Computed values

WC run on tetragonal GaSrLiP₂ (space group I4̄m2, #119) (remark: without LO-TO splitting) finished: top optical phonon = 438 cm-1
MACE-MPA-0 (machine-learned potential) run on orthorhombic GaSc₂N₃ (space group Immm, #71) (remark: without LO-TO splitting) finished: top optical phonon = 572 cm-1